r²SCAN+rVV10 predicts that BaHfFe₂Si₂ (space group P4mm, #99) (remark: doubtful: it includes the strain energy of another functional's geometry) has a heat of formation of -0.23 eV per atom.
GLLB-SC gives Zn₆Se₅Te (space group R3, #146) a CBM effective mass of 0.13 mₑ.
r2SCAN gives LiSbCr₄O₈ (space group Imm2, #44) a total magnetic moment per atom of 0.00 μB/atom.
PBEsol predicts that TiNiSi4 (space group R-3m) has a unit-cell parameter a of 3.642 angstrom, a c lattice constant of 22.63 angstrom, a D_calc of 4.194 g cm⁻³, an average distance from each atom to its closest neighbor of 2.352 angstrom, a shortest Ti–X distance (X in the first shell) of 2.577 angstrom and a largest Ti–ligand distance in the first coordination shell of 2.737 angstrom.
PBE+U gives NaMnHg₂F₇ (space group Imma, #74) a largest atomic spin magnetic moment of 4.690 Bohr magnetons.
PBEsol predicts that TlNa2AgO2 (space group I4mm) has a CBM effective mass of 0.77 mₑ.
PBEsol predicts that SrSiSb (space group R3, #146) has a cell volume per atom of 29.1 Å³ per atom.
PBEsol predicts that In4AlP5 (space group Cm) has a heat of formation of -0.27 eV per atom.